First-principles data

With r²SCAN, we obtain for hexagonal O1 Sn3 Zr5 [P6<sub>3</sub>/mcm] (remark: −2.64 eV on another face) an E<sub>ads</sub>(F) from r2SCAN of -3.039 eV.
With r²SCAN, we obtain for monoclinic C3 Cr2 Sm2 [C2/m] an atomic volume of 14.1 A^3/atom.
Calculations on zinc-blende BeSe with r2SCAN+rVV10, averaged at 300 K yield an avg. m<sub>h</sub>* of 0.55 m_0.
With r²SCAN, we obtain for monoclinic N1 Sc1 Zr4 [C2/c] a calculated VBM–CBM gap of 0.00 eV.